Q: What does r2SCAN molecular dynamics give for the recoil ejection of HfCl3 from the surface of chlorinated m-HfO2(-111) with 2.3 singly coordinated and 6.9 bridging Cl per nm² (collective kick of the HfCl3 unit (shared ligands in) along the surface normal, outward, 4 Hf–O and 5 Cl–Hf bonds to the surface, Hf at −2.16 Å relative to the highest atom, 1.31 nm² cell, 0 K) (remark: not checked against measurements)?
A: The estimated outward kinetic energy of the ejected HfCl3 after a recoil of 18.16 eV is 1.50 eV and the estimated outward kinetic energy of the ejected HfCl3 after a recoil of 21.74 eV is 4.87 eV.

Q: What does PBEsol give for ZnO [P63mc] (wurtzite structure, in compression along [0001], other stresses relaxed)?
A: The compressive load per unit instantaneous area at 0.8% axial shortening is 1.09 GPa, the compressive load per unit instantaneous area at 2% axial shortening is 2.68 GPa, the compressive load per unit instantaneous area at 4% axial shortening is 4.92 GPa, the compressive load per unit instantaneous area at 6% axial shortening is 6.61 GPa, the compressive load per unit instantaneous area at 8% axial shortening is 7.57 GPa and the compressive load per unit instantaneous area at 9.2% axial shortening is 7.73 GPa.

Task: estimate the PBEsol on HSE06 geometries result for Mg on Ga's site next to interstitial H in zinc-blende GaP [F-43m] (charge -1, spin 1/2, about Cs symmetry) (remark: this charge is never the stable one).
Answer: spin population summed over all Ga atoms 0.38 electrons, spin population summed over all H atoms 0.18 electrons, spin population summed over all Mg atoms 0.03 electrons and spin population summed over all P atoms 0.41 electrons

Q: What does rev-vdW-DF2 give for the reaction Al(N(CH3)2)(Me-amd)* → Al(Me-amd)* + N(CH3)2* on Al-terminated NiAl(100) (Me-amd: N,N'-dimethylacetamidinate) (remark: this method missed its lab check)?
A: The energy barrier for the surface reaction from the adsorbed initial state is 0.90 eV.